Calculated properties

Compound	Symmetry	System	Theory	Remark	Result
SrAuCd intermetallic	Pnma	r2SCAN-optimized geometry with lattice parameters b < a < c	DFT-HSE06	-	specific Sharvin conductance, (111) plane 0.445 ×10¹⁵ S/m²
La$_2$TeI$_2$	R$\bar{3}$m	relaxed using the r2SCAN functional	DFT-r2SCAN	without dispersion, so weakly bound layers or chains may lie too far apart	specific Sharvin conductance, (0001) plane 0.0130 ×10¹⁵ S/m²; specific Sharvin conductance, (10$\bar{1}$0) plane 0.263 ×10¹⁵ S/m²; specific Sharvin conductance, (11$\bar{2}$0) plane 0.261 ×10¹⁵ S/m²; specific Sharvin conductance, (10$\bar{1}$1) plane 0.262 ×10¹⁵ S/m²
SrNi$_2$P$_2$ (strontium nickel phosphide)	I4/mmm	relaxed using the r2SCAN functional	DFT-PBEsol	-	specific Sharvin conductance, (001) plane 0.419 ×10¹⁵ S/m²; specific Sharvin conductance, (100) plane 0.823 ×10¹⁵ S/m²; specific Sharvin conductance, (110) plane 0.813 ×10¹⁵ S/m²; specific Sharvin conductance, (101) plane 0.801 ×10¹⁵ S/m²; specific Sharvin conductance, (111) plane 0.802 ×10¹⁵ S/m²
Na2AuSn3	P63/mmc	r2SCAN structure	DFT-r2SCAN	-	specific Sharvin conductance, (0001) plane 0.103 ×10¹⁵ S/m²; specific Sharvin conductance, (10$\bar{1}$0) plane 0.104 ×10¹⁵ S/m²; specific Sharvin conductance, (11$\bar{2}$0) plane 0.108 ×10¹⁵ S/m²; specific Sharvin conductance, (10$\bar{1}$1) plane 0.101 ×10¹⁵ S/m²
Rh$_6$Sn$_4$B (rhodium tin boride)	P6$_3$/mmc	relaxed using the r2SCAN functional	DFT-r2SCAN	-	specific Sharvin conductance, (0001) plane 0.290 ×10¹⁵ S/m²; specific Sharvin conductance, (10$\bar{1}$0) plane 0.176 ×10¹⁵ S/m²; specific Sharvin conductance, (11$\bar{2}$0) plane 0.177 ×10¹⁵ S/m²; specific Sharvin conductance, (10$\bar{1}$1) plane 0.188 ×10¹⁵ S/m²
A15 Mo$_3$Ge	-	-	DFT-HSE06	not checked against measurements	specific Sharvin conductance, (001) plane 0.816 ×10¹⁵ S/m²; specific Sharvin conductance, (110) plane 0.782 ×10¹⁵ S/m²; specific Sharvin conductance, (111) plane 0.784 ×10¹⁵ S/m²; average Sharvin conductance per unit area over all plane orientations 0.794 ×10¹⁵ S/m²
CsCl-type LaTl	-	relaxed using the r2SCAN functional	DFT-r2SCAN	-	specific Sharvin conductance, (001) plane 0.300 ×10¹⁵ S/m²; specific Sharvin conductance, (110) plane 0.309 ×10¹⁵ S/m²; specific Sharvin conductance, (111) plane 0.298 ×10¹⁵ S/m²
LiRh$_3$ intermetallic	Imm2	r2SCAN-relaxed structure, a < c < b	r²SCAN with spin–orbit coupling	-	specific Sharvin conductance, (001) plane 1.01 ×10¹⁵ S/m²; specific Sharvin conductance, (100) plane 1.38 ×10¹⁵ S/m²; specific Sharvin conductance, (010) plane 0.768 ×10¹⁵ S/m²; specific Sharvin conductance, (110) plane 1.36 ×10¹⁵ S/m²; specific Sharvin conductance, (101) plane 1.30 ×10¹⁵ S/m²; specific Sharvin conductance, (011) plane 0.997 ×10¹⁵ S/m²